Calculated properties

According to rev-vdW-DF2 with HSE06 band edges, Si replacing Se in 3R-InSe (Wyckoff site 3a, coordination number 3 with In ligands, mean distance 2.65 Å, each chemical potential equal to the energy per atom of the pure element) (remark: not checked against measurements) has a midgap formation energy of 3.01 eV and a most stable charge state with the Fermi level at midgap of -1 e.